First-principles data

A pair made of a Zn dopant on a Ga site and a Mn dopant on a Ga site in GaN (charge -1, spin 2, about Cs symmetry, nucleus: Ga with 4 N at 1.93 to 1.95 Å, 3.21 Å from the atom with the most spin, mean of 2 alike) was studied in DD-PBE0 on HSE06 geometries (remark: the isotropic part lacks core polarization), where its isotropic ⁶⁹Ga hyperfine coupling a equals 14.9 MHz and its axial ⁶⁹Ga hyperfine coupling b (A∥ = a + 2b) equals 0.84 MHz.